DFT results

SevenNet-0 (machine-learned potential) run on Hf2N (Pnnm) finished: relative energy E_rel (reference: P-3m1 structure) = 59.85 meV per atom